{"compound": "IrMg4Rh3(10-10) surface", "space_group": "No. 166", "system": "film thickness 6.3 Å", "method": "DFT-PBEsol", "surface formation energy [J m-2]": 2.01}
{"compound": "NbRh2Zn(1 0 0) surface", "space_group": "No. 139", "system": "film thickness 8.1 Å", "method": "DFT-PBEsol", "surface formation energy [J m-2]": 2.54}
{"compound": "Ag2BaSe2SiTe2(1 1 0) surface", "space_group": "No. 42", "system": "film thickness 3.6 Å", "method": "MACE-MPA-0 (machine-learned potential)", "surface formation energy [J m-2]": 0.21}
{"compound": "Sr3Cu2Ga7", "space_group": "C2/m", "system": "(100) surface, 13.7 Å film", "method": "optB88-vdW", "remark": "doubtful: it includes the strain energy of another functional's geometry", "surface formation energy [J m-2]": 0.85}
{"compound": "H3LiMg(11-20) surface", "space_group": "No. 148", "system": "film thickness 5.0 Å", "method": "vdW-DF-cx", "remark": "doubtful: it includes the strain energy of another functional's geometry", "surface formation energy [J m-2]": 0.68}
{"compound": "MoSc2Si2(1 0 0) surface", "space_group": "No. 127", "system": "film thickness 10.0 Å", "method": "SevenNet-0 (machine-learned potential)", "surface formation energy [J m-2]": 1.92}
{"compound": "LaNiSc2(1 1 0) surface", "space_group": "No. 123", "system": "film thickness 6.9 Å", "method": "DFT-HSE06", "remark": "doubtful: it includes the strain energy of another functional's geometry", "surface formation energy [J m-2]": 1.02}
{"compound": "Ba2H2Se(10-11) surface", "space_group": "No. 164", "system": "film thickness 17.3 Å", "method": "DFT (LDA)", "remark": "doubtful: it includes the strain energy of another functional's geometry", "surface formation energy [J m-2]": 0.74}